First-principles data

bilayer of GaSe-type GaInS2 (S-Ga-In-S from the bottom) on PtSe2 sliding from AbC AbbA to AbC BccB stacking, atomic planes listed from the bottom, A/B/C for anions, layers strained to share one in-plane unit cell
functional: LDA
remark: not checked against measurements
peak interlayer shear stress (out of AbC AbbA stacking): 689 MPa

parallel BN bilayer along the Ab Bc → Ab Ca sliding path, ε_xx = ε_yy = -2%, atomic planes listed from the bottom, A/B/C for anions and a/b/c for cations
functional: optB86b-vdW
remark: not checked against measurements
peak interlayer shear stress: 269 MPa

bilayer of GaSe-type GaInS2 (S-Ga-In-S from the bottom) on GaSe sliding from AbbA BccB to AbbA CaaC stacking, atomic planes listed from the bottom, A/B/C for anions, layers strained to share one in-plane unit cell
functional: r2SCAN+rVV10
remark: not checked against measurements; the shear stress is rough
peak interlayer shear stress (out of AbbA BccB stacking): 299 MPa

parallel bilayer MoS2 on the sliding pathway with initial state AbA BcB and final state AbA CaC, 0.5 GPa out-of-plane compression, bottom-to-top site notation, anions capitalized
functional: optB86b-vdW
remark: not checked against measurements
peak interlayer shear stress: 593 MPa

bilayer PtS2 in antiparallel alignment as it slides from the AbC AcB to the AbC BaC configuration, 2 GPa out-of-plane compression, bottom-to-top site notation, anions capitalized
functional: rev-vdW-DF2
remark: not checked against measurements
peak interlayer shear stress: 964 MPa